Relaxed structures from a DFT study of NH3 adsorbed on Ru(10-15) precovered with 1.8 (EtCp) per nm²

They can include metastable forms and reference structures, such as a clean host or a free molecule. Learned potentials proposed many of the starting structures, and made any amorphous part.

A slab (C21H30NRu100), relaxed in rev-vdW-DF2 with the first 50 atoms held:
152
Lattice="14.2115 0 0 -6.4626 11.9131 0 0 0 25" pbc="T T F"
Ru 7.378 0.919 6
Ru 6.086 3.301 6
Ru 4.793 5.684 6
Ru 3.501 8.067 6
Ru 2.208 10.449 6
Ru 0.273 0.148 6.134
Ru -1.02 2.53 6.134
Ru -2.312 4.913 6.134
Ru -3.605 7.296 6.134
Ru -4.897 9.678 6.134
Ru 4.793 1.058 6.803
Ru 3.501 3.441 6.803
Ru 2.208 5.824 6.803
Ru 0.916 8.206 6.803
Ru -0.377 10.589 6.803
Ru 11.899 0.287 6.937
Ru 10.607 2.67 6.937
Ru 9.314 5.053 6.937
Ru 8.022 7.435 6.937
Ru 6.729 9.818 6.937
Ru 2.208 1.198 7.607
Ru 0.916 3.581 7.607
Ru -0.377 5.963 7.607
Ru -1.669 8.346 7.607
Ru -2.962 10.729 7.607
Ru 9.314 0.427 7.741
Ru 8.022 2.81 7.741
Ru 6.729 5.192 7.741
Ru 5.437 7.575 7.741
Ru 4.144 9.957 7.741
Ru -0.377 1.338 8.411
Ru -1.669 3.72 8.411
Ru -2.962 6.103 8.411
Ru -4.254 8.485 8.411
Ru -5.547 10.868 8.411
Ru 6.729 0.567 8.544
Ru 5.437 2.949 8.544
Ru 4.144 5.332 8.544
Ru 2.852 7.714 8.544
Ru 1.559 10.097 8.544
Ru 11.25 1.477 9.214
Ru 9.957 3.86 9.214
Ru 8.665 6.242 9.214
Ru 7.372 8.625 9.214
Ru 6.08 11.008 9.214
Ru 4.144 0.706 9.348
Ru 2.852 3.089 9.348
Ru 1.559 5.471 9.348
Ru 0.267 7.854 9.348
Ru -1.026 10.237 9.348
Ru 8.668 1.623 10.008
Ru 7.378 4 10.007
Ru 6.088 6.389 10.012
Ru 4.791 8.766 10.026
Ru 3.501 11.153 10.01
Ru 1.574 0.852 10.114
Ru 0.271 3.238 10.127
Ru -1.023 5.607 10.127
Ru -2.312 7.997 10.113
Ru -3.594 10.381 10.13
Ru 6.082 1.76 10.79
Ru 4.789 4.137 10.79
Ru 3.498 6.526 10.788
Ru 2.198 8.914 10.77
Ru 0.91 11.298 10.786
Ru 13.196 0.982 10.934
Ru 10.592 5.748 10.944
Ru 9.296 8.12 10.946
Ru 7.998 10.514 10.948
Ru 11.88 3.355 10.968
Ru 2.175 4.269 11.64
Ru 0.867 6.628 11.606
Ru -0.409 9.031 11.633
Ru -1.684 11.422 11.649
Ru 10.586 1.115 11.717
Ru 3.49 1.888 11.662
Ru 9.291 3.489 11.711
Ru 7.992 5.888 11.716
Ru 6.717 8.267 11.724
Ru 5.422 10.654 11.709
Ru 0.925 2.043 12.302
Ru -0.419 4.404 12.338
Ru -1.683 6.804 12.313
Ru -3.01 9.185 12.332
Ru -4.285 11.532 12.324
Ru 7.966 1.241 12.474
Ru 6.672 3.613 12.483
Ru 5.413 5.983 12.457
Ru 2.796 10.81 12.461
Ru 4.108 8.412 12.552
Ru 8.721 9.352 13.086
Ru 7.422 11.749 13.142
Ru 12.606 2.155 13.151
Ru 4.189 3.825 13.224
Ru 11.276 4.621 13.15
Ru 10.007 6.978 13.154
Ru 1.513 8.549 13.226
Ru 0.319 10.963 13.213
Ru 5.494 1.431 13.293
Ru 2.868 6.166 13.26
H 7.794 4.127 14.568
C 4.504 8.115 14.741
H 1.988 2.323 14.841
C 3.633 9.251 14.754
H 3.974 10.286 14.838
H -2.481 11.761 14.803
H 5.584 8.181 14.875
N 4.501 0.677 15.127
C 12.06 1.072 15.058
C -2.494 5.558 15.126
H 6.761 6.316 15.14
C -3.115 6.896 15.127
C 3.701 6.927 15.104
C 6.369 11.735 15.075
H 10.975 1.113 15.164
H 0.676 4.377 15.242
C 2.281 8.848 15.173
C -0.006 0.17 15.341
C 10.648 4.597 15.255
C 9.401 5.316 15.308
C 9.677 6.723 15.313
C 2.331 7.386 15.267
H 5.936 10.753 15.259
C 12.975 2.147 15.352
H -1.455 5.399 15.418
H -2.566 7.807 15.362
H -0.531 9.27 15.382
H 3.828 1.344 15.514
C 0.079 1.598 15.453
C 8.087 4.652 15.515
H 10.725 3.569 15.607
C 1.328 2.37 15.739
H -1.491 3.14 15.709
H 4.122 6.097 15.673
H 8.977 7.486 15.651
H 1.488 10.756 15.712
H -5.685 11.403 15.675
H 1.563 6.806 15.78
H 5.149 0.39 15.865
C 6.953 5.573 15.933
C 1.118 3.838 16.097
H 6.029 4.993 16.074
C 1.474 9.721 16.112
H 8.222 3.83 16.242
H 2.082 4.319 16.32
C 0.029 9.27 16.334
H 1.874 1.848 16.549
H -0.02 8.251 16.749
H 7.177 6.108 16.87
H 0.462 3.955 16.973
H -0.484 9.936 17.045
H 1.998 9.764 17.088

A slab (C21H30NRu100), relaxed in rev-vdW-DF2 with the first 50 atoms held:
152
Lattice="14.2115 0 0 -6.4626 11.9131 0 0 0 25" pbc="T T F"
Ru 7.378 0.919 6
Ru 6.086 3.301 6
Ru 4.793 5.684 6
Ru 3.501 8.067 6
Ru 2.208 10.449 6
Ru 0.273 0.148 6.134
Ru -1.02 2.53 6.134
Ru -2.312 4.913 6.134
Ru -3.605 7.296 6.134
Ru -4.897 9.678 6.134
Ru 4.793 1.058 6.803
Ru 3.501 3.441 6.803
Ru 2.208 5.824 6.803
Ru 0.916 8.206 6.803
Ru -0.377 10.589 6.803
Ru 11.899 0.287 6.937
Ru 10.607 2.67 6.937
Ru 9.314 5.053 6.937
Ru 8.022 7.435 6.937
Ru 6.729 9.818 6.937
Ru 2.208 1.198 7.607
Ru 0.916 3.581 7.607
Ru -0.377 5.963 7.607
Ru -1.669 8.346 7.607
Ru -2.962 10.729 7.607
Ru 9.314 0.427 7.741
Ru 8.022 2.81 7.741
Ru 6.729 5.192 7.741
Ru 5.437 7.575 7.741
Ru 4.144 9.957 7.741
Ru -0.377 1.338 8.411
Ru -1.669 3.72 8.411
Ru -2.962 6.103 8.411
Ru -4.254 8.485 8.411
Ru -5.547 10.868 8.411
Ru 6.729 0.567 8.544
Ru 5.437 2.949 8.544
Ru 4.144 5.332 8.544
Ru 2.852 7.714 8.544
Ru 1.559 10.097 8.544
Ru 11.25 1.477 9.214
Ru 9.957 3.86 9.214
Ru 8.665 6.242 9.214
Ru 7.372 8.625 9.214
Ru 6.08 11.008 9.214
Ru 4.144 0.706 9.348
Ru 2.852 3.089 9.348
Ru 1.559 5.471 9.348
Ru 0.267 7.854 9.348
Ru -1.026 10.237 9.348
Ru 8.674 1.621 9.999
Ru 7.379 4.006 10.013
Ru 6.083 6.385 10.025
Ru 4.79 8.769 10.016
Ru 3.498 11.153 10.009
Ru 1.568 0.853 10.127
Ru 0.271 3.223 10.128
Ru -1.015 5.613 10.112
Ru -2.301 7.997 10.128
Ru -3.596 10.379 10.115
Ru 6.081 1.758 10.791
Ru 4.789 4.142 10.788
Ru 3.488 6.532 10.771
Ru 2.199 8.909 10.79
Ru 0.919 11.29 10.788
Ru 11.885 3.364 10.946
Ru 10.587 5.738 10.942
Ru 8.023 10.512 10.935
Ru 13.174 0.97 10.963
Ru 9.291 8.133 10.956
Ru 3.474 1.89 11.643
Ru 2.159 4.242 11.609
Ru 0.884 6.662 11.639
Ru -0.388 9.03 11.647
Ru 10.589 1.113 11.71
Ru 9.284 3.502 11.717
Ru 8.01 5.884 11.721
Ru 6.719 8.271 11.711
Ru 5.402 10.643 11.718
Ru -1.69 11.426 11.651
Ru 0.878 2.015 12.337
Ru -0.39 4.42 12.314
Ru -1.722 6.784 12.323
Ru -2.971 9.143 12.326
Ru -4.245 11.574 12.305
Ru 7.982 1.248 12.473
Ru 6.704 3.603 12.457
Ru 5.399 6.025 12.546
Ru 4.062 8.427 12.468
Ru 2.798 10.763 12.477
Ru 10.022 6.962 13.086
Ru 7.45 11.671 13.143
Ru 5.494 1.419 13.225
Ru 12.579 2.224 13.151
Ru 11.309 4.586 13.16
Ru 2.811 6.148 13.219
Ru 8.728 9.353 13.151
Ru 0.311 11.004 13.223
Ru 4.159 3.785 13.269
Ru 1.574 8.62 13.283
H 9.147 1.65 14.536
C 5.831 5.684 14.733
C 4.987 6.839 14.729
H -0.562 8.028 14.73
H 3.256 0.102 14.849
H 6.915 5.721 14.842
H 5.324 7.874 14.777
H -2.35 9.631 14.987
H 2.409 2.448 15.129
C -1.163 3.15 15.128
C -1.831 4.465 15.132
C 5.004 4.524 15.138
C 3.64 6.45 15.144
N 0.407 8.049 15.083
C 7.567 9.31 15.071
C 7.01 10.668 15.071
H 8.09 3.786 15.248
H 6.988 8.404 15.213
C 12.02 2.15 15.277
C 10.746 2.818 15.323
C 10.967 4.237 15.309
H 5.959 10.874 15.282
C -6.095 11.578 15.257
H -0.115 3.02 15.398
C 3.654 5.008 15.355
H -1.32 5.39 15.396
H 0.645 7.104 15.4
C 8.97 9.401 15.358
C -4.881 10.777 15.358
C 9.447 2.12 15.511
H 12.158 1.129 15.629
H 0.311 0.677 15.658
H 5.429 3.679 15.683
H 10.239 4.971 15.653
H 3.018 7.124 15.741
H -4.593 8.585 15.673
C -3.523 11.327 15.662
H 1.602 4.71 15.876
H 0.451 8.696 15.876
C -2.439 10.278 15.879
C 8.302 3 15.992
H -1.463 10.767 16.033
H 7.387 2.398 16.104
H 9.6 1.257 16.183
C 2.599 2.816 16.154
C 2.593 4.337 16.191
H 3.57 2.409 16.475
H 2.848 0.057 16.557
H 1.827 2.405 16.823
H -2.655 9.64 16.751
H 8.527 3.48 16.957
H 2.732 4.68 17.237

A slab (C21H30NRu100), relaxed in rev-vdW-DF2 with the first 50 atoms held:
152
Lattice="14.2115 0 0 -6.4626 11.9131 0 0 0 25" pbc="T T F"
Ru 7.378 0.919 6
Ru 6.086 3.301 6
Ru 4.793 5.684 6
Ru 3.501 8.067 6
Ru 2.208 10.449 6
Ru 0.273 0.148 6.134
Ru -1.02 2.53 6.134
Ru -2.312 4.913 6.134
Ru -3.605 7.296 6.134
Ru -4.897 9.678 6.134
Ru 4.793 1.058 6.803
Ru 3.501 3.441 6.803
Ru 2.208 5.824 6.803
Ru 0.916 8.206 6.803
Ru -0.377 10.589 6.803
Ru 11.899 0.287 6.937
Ru 10.607 2.67 6.937
Ru 9.314 5.053 6.937
Ru 8.022 7.435 6.937
Ru 6.729 9.818 6.937
Ru 2.208 1.198 7.607
Ru 0.916 3.581 7.607
Ru -0.377 5.963 7.607
Ru -1.669 8.346 7.607
Ru -2.962 10.729 7.607
Ru 9.314 0.427 7.741
Ru 8.022 2.81 7.741
Ru 6.729 5.192 7.741
Ru 5.437 7.575 7.741
Ru 4.144 9.957 7.741
Ru -0.377 1.338 8.411
Ru -1.669 3.72 8.411
Ru -2.962 6.103 8.411
Ru -4.254 8.485 8.411
Ru -5.547 10.868 8.411
Ru 6.729 0.567 8.544
Ru 5.437 2.949 8.544
Ru 4.144 5.332 8.544
Ru 2.852 7.714 8.544
Ru 1.559 10.097 8.544
Ru 11.25 1.477 9.214
Ru 9.957 3.86 9.214
Ru 8.665 6.242 9.214
Ru 7.372 8.625 9.214
Ru 6.08 11.008 9.214
Ru 4.144 0.706 9.348
Ru 2.852 3.089 9.348
Ru 1.559 5.471 9.348
Ru 0.267 7.854 9.348
Ru -1.026 10.237 9.348
Ru 8.675 1.62 9.998
Ru 7.379 4.004 10.013
Ru 6.083 6.386 10.028
Ru 4.791 8.768 10.017
Ru 3.5 11.152 10.01
Ru 1.564 0.854 10.125
Ru 0.272 3.223 10.128
Ru -1.014 5.614 10.114
Ru -2.302 7.998 10.129
Ru -3.597 10.379 10.115
Ru 6.081 1.757 10.787
Ru 4.791 4.144 10.785
Ru 3.492 6.53 10.769
Ru 2.199 8.906 10.791
Ru 0.919 11.289 10.788
Ru 11.885 3.366 10.946
Ru 10.587 5.74 10.941
Ru 8.024 10.512 10.935
Ru 13.173 0.971 10.965
Ru 9.289 8.133 10.956
Ru 3.47 1.886 11.642
Ru 2.162 4.25 11.612
Ru 0.886 6.662 11.642
Ru -0.389 9.03 11.648
Ru 10.588 1.114 11.71
Ru 9.288 3.502 11.714
Ru 8.01 5.883 11.72
Ru 6.719 8.271 11.713
Ru 5.404 10.641 11.719
Ru -1.691 11.423 11.65
Ru 0.875 2.018 12.338
Ru -0.388 4.42 12.314
Ru -1.722 6.786 12.324
Ru -2.976 9.147 12.329
Ru -4.247 11.576 12.304
Ru 7.981 1.248 12.471
Ru 6.704 3.603 12.453
Ru 4.058 8.418 12.471
Ru 2.799 10.761 12.477
Ru 5.407 6.016 12.552
Ru 10.02 6.964 13.087
Ru 8.72 9.36 13.148
Ru 7.441 11.68 13.143
Ru 5.491 1.407 13.221
Ru 12.569 2.227 13.155
Ru 11.308 4.591 13.156
Ru 2.824 6.133 13.224
Ru 0.313 10.998 13.223
Ru 4.173 3.759 13.264
Ru 1.585 8.618 13.286
H 8.882 2.088 14.499
C 5.903 5.645 14.727
H 3.124 0.28 14.828
H 6.984 5.755 14.827
C 4.975 6.733 14.783
H -0.564 8.104 14.758
H 5.245 7.786 14.867
C -1.199 3.154 15.139
C 5.17 4.415 15.102
C -1.871 4.467 15.141
N 0.414 8.054 15.083
C 7.583 9.346 15.067
H -2.348 9.897 15.144
C 6.958 10.675 15.063
C 3.659 6.23 15.178
H 7.042 8.415 15.215
H 5.893 10.828 15.242
C 11.987 2.149 15.282
C 10.711 2.809 15.321
C 10.927 4.231 15.3
C 3.788 4.777 15.33
C -6.202 11.639 15.292
H 9.992 0.058 15.403
H -0.152 3.026 15.417
H -1.366 5.393 15.414
H 0.607 7.083 15.351
C 8.981 9.517 15.362
C -4.954 10.915 15.407
C 9.394 2.146 15.5
H 12.134 1.126 15.623
H 5.664 3.569 15.586
H 10.187 4.955 15.644
H 0.144 0.738 15.68
H 2.799 2.903 15.703
H -4.538 8.739 15.679
C -3.632 11.555 15.692
H 2.999 6.826 15.819
H 1.776 4.326 15.888
H 0.521 8.663 15.899
C -2.501 10.58 15.998
C 9.453 0.738 16.083
H 8.735 2.803 16.096
C 2.79 3.938 16.087
H 8.435 0.334 16.194
H -1.557 11.125 16.157
H 2.691 0.354 16.529
H -2.713 9.977 16.895
H 9.948 0.724 17.067
C 3.069 3.931 17.597
H 4.057 3.497 17.811
H 3.058 4.952 18.006
H 2.312 3.338 18.133
